{"compound": "WSi2", "space_group": "I4/mmm", "system": "interstitial P", "method": "PBEsol + defect scattering theory", "remark": "not checked against measurements; only the initial slope, as a whole at.% may add far less; may not be converged with the cell's size; a host atom left its site as it relaxed", "orientationally averaged specific residual resistivity (dilute limit) [μΩ cm per at.%]": 69.0}
{"compound": "W", "space_group": "#229", "system": "substitutional Pd (Pd_W)", "method": "PBEsol + defect scattering theory", "residual resistivity per atomic percent in the dilute limit [μΩ cm per at.%]": 8.72}
{"compound": "Ni2Al3", "space_group": "#164", "system": "off-center C on the Ni site", "method": "r2SCAN + defect scattering theory", "remark": "not checked against measurements", "orientationally averaged specific residual resistivity (dilute limit) [μΩ cm per at.%]": 45.4, "a-axis residual resistivity per atomic percent in the dilute limit [μΩ cm per at.%]": 31.9, "dilute-limit defect resistivity per at.% for current along c [μΩ cm per at.%]": 72.4}
{"compound": "Rh", "space_group": "#225", "system": "Cl at an interstitial site (Cl_i)", "method": "PBEsol + defect scattering theory", "residual resistivity per atomic percent in the dilute limit [μΩ cm per at.%]": 4.69}
{"compound": "Al3Sc", "space_group": "#221", "system": "off-center Ir on the Sc site", "method": "RPBE + defect scattering theory", "remark": "not checked against measurements", "residual resistivity per atomic percent in the dilute limit [μΩ cm per at.%]": 29.6}
{"compound": "Mo3Al", "space_group": "Pm-3n", "system": "Cu on Al's site", "method": "PBEsol + defect scattering theory", "remark": "not checked against measurements", "residual resistivity per atomic percent in the dilute limit [μΩ cm per at.%]": 5.52}
{"compound": "ScSi", "space_group": "#63", "system": "off-center O on the Si site", "method": "RPBE + defect scattering theory", "remark": "not checked against measurements; another form has nearly the same energy", "orientationally averaged specific residual resistivity (dilute limit) [μΩ cm per at.%]": 48.8}
{"compound": "Ni2Si", "space_group": "#62", "system": "antisite Si on the Ni sublattice (Si_Ni), 4c nickel site, first neighbor a silicon atom 2.32 Å away", "method": "r2SCAN + defect scattering theory", "remark": "not checked against measurements", "orientationally averaged specific residual resistivity (dilute limit) [μΩ cm per at.%]": 22.2, "a-axis residual resistivity per atomic percent in the dilute limit [μΩ cm per at.%]": 21.4, "specific residual resistivity along the b axis (dilute limit) [μΩ cm per at.%]": 19.4, "dilute-limit defect resistivity per at.% for current along c [μΩ cm per at.%]": 25.8}
{"compound": "RhAl", "space_group": "Pm-3m, cubic", "system": "Cl replacing Rh", "method": "LAK + defect scattering theory", "remark": "not checked against measurements", "residual resistivity per atomic percent in the dilute limit [μΩ cm per at.%]": 48.5}
{"compound": "NiSi", "space_group": "#62", "system": "off-center O on the Si site", "method": "PBEsol + defect scattering theory", "remark": "not checked against measurements", "orientationally averaged specific residual resistivity (dilute limit) [μΩ cm per at.%]": 29.9}
{"compound": "ZrSi2", "space_group": "#63", "system": "off-center Zr on the Si site, Si 4c site with nearest-neighbor Si at 2.39 Å", "method": "PBEsol + defect scattering theory", "remark": "not checked against measurements", "orientationally averaged specific residual resistivity (dilute limit) [μΩ cm per at.%]": 28.5}
{"compound": "CuAl2", "space_group": "#140", "system": "Ni-for-Al substitution (Ni_Al)", "method": "r2SCAN + defect scattering theory", "remark": "not checked against measurements", "orientationally averaged specific residual resistivity (dilute limit) [μΩ cm per at.%]": 6.10, "a-axis residual resistivity per atomic percent in the dilute limit [μΩ cm per at.%]": 6.43, "dilute-limit defect resistivity per at.% for current along c [μΩ cm per at.%]": 5.45}